First-principles data

Compound	Functional	Energy of the quartet relative to the doublet [kJ/mol]
gaseous TaEt2	PBE0-D3(BJ)	2.1